Computed values

Calculations on a C atom (bonded to 3 H and Al; C-Al 2.01 Å) of intact adsorbed AlMe3 on a-SiO2 (4.1 OH/nm²) (adsorbed at an areal density of 0.69/nm²) with HSE06 ΔSCF on r2SCAN+rVV10 geometries (remark: its lab check passed, but had no case like this; one small patch, and a learned potential made the glass; the surface is metastable, as it has a lower form; at best metastable, as a reacted form is lower) yield a core-level C 1s binding energy (from the vacuum level of the adsorbate-free surface, calibrated to one measured line) of 288.68 eV.